Computed values

CaSi2 (R-3m), Si randomly substituted for Ca, 6.1 defects per 100 lattice sites, i.e. 18% of the Ca sublattice by DFT (PBEsol) (remark: many defects may have changed form on relaxing; not fully relaxed) → shortest distance from Ca to the nearest Ca 3.63 Å, shortest distance from Ca to the nearest Si 2.81 Å, shortest distance from Si to the nearest Si 2.32 Å